r²SCAN run on Ti2ZnAl in #123 (remark: the magnetic order is undecided) finished: net spin moment = 0.49 μ_B/atom
r²SCAN+rVV10 run on C4N4Te in P212121 finished: computed bandgap = 1.67 eV